4H-SiC, pair made of an O-on-C substitution and a S-on-C substitution, 4H polytype, charge 0, C1 symmetry; HSE06 at r2SCAN's lattice (remark: the structure may be metastable in r2SCAN); average distance between the defect O atom and 2 neighboring Si atoms 1.647 Å